First-principles data

Task: estimate the DFT-LDA result for ordered In<sub>0.25</sub>Ga<sub>0.75</sub>As<sub>0.25</sub>Sb<sub>0.75</sub> (space group Amm2).
Answer: calculated E<sub>g</sub> 0.00 eV

Q: What does HSE06 hybrid DFT give for KHCl<sub>2</sub> (space group I4/mcm)?
A: The calculated E<sub>g</sub> is 7.05 eV.

Q: What does PBEsol+DMFT give for ordered ScMn<sub>2</sub>Si<sub>0.5</sub>Ge<sub>0.5</sub>C (space group Amm2) (+4.5% shear deformation between [100] and [001])?
A: The calculated E<sub>g</sub> is 0.00 eV.

Q: What does PBEsol+DMFT give for Al<sub>5</sub>Ru<sub>2</sub>Ti (space group Pmmm)?
A: The calculated E<sub>g</sub> is 0.00 eV.

Q: What does HSE06 hybrid DFT give for Bi<sub>2</sub>O<sub>2</sub>S (space group Pnnm) (under 1.5 GPa) (remark: doubtful: the cell's symmetry or starting geometry may have kept it from a lower structure)?
A: The calculated E<sub>g</sub> is 1.57 eV.

Q: What does DD-r2SCANH give for CuPbF<sub>4</sub> (space group C2/m)?
A: The calculated E<sub>g</sub> is 5.92 eV.

Task: estimate the HSE06 hybrid DFT result for NbB<sub>2</sub> (space group P6<sub>3</sub>/mmc) (fixed WB<sub>2</sub> cell).
Answer: calculated E<sub>g</sub> 0.00 eV
In experiments on unstrained NbB2 (phase not stated), the band gap is 0 eV (metallic, no gap).

Q: What does GW (G₀W₀@r2SCAN) give for GeBr3 (space group R-3) (on the lattice of GeI3)?
A: The calculated E<sub>g</sub> is 5.75 eV.